formula & space group & case & method & remark & result \\
\hline
Zr₂Ti₃RuN₆ & C2/m, #12 & - & PBEsol & - & density of states within about 0.4 eV of the Fermi energy 0.593 states/eV per atom; arithmetic mean of the Voigt and Reuss shear moduli 130.0 GPa; isotropic Young's modulus in the Voigt–Reuss–Hill (VRH) scheme 337.5 GPa; ν_VRH 0.298 \\
nickel carbide (Ni₃C) & R3̄c, #167 & N substitutional on C, sublattice concentration 1/8 & HSEsol & - & density of states within about 0.4 eV of the Fermi energy 0.345 states/eV per atom \\
Pd₂AgCu₅ & I4/mmm, #139 & neutral Ag vacancy, 32-atom host supercell & HSE12 & - & density of states within about 0.4 eV of the Fermi energy 0.217 states/eV per atom \\
Ag₃In & I4/mmm, #139 & Ga substitutional on In, doped with 20% gallium & r2SCAN & doubtful: the k-mesh, or the interpolation on it, may be too coarse & density of states within about 0.4 eV of the Fermi energy 0.275 states/eV per atom \\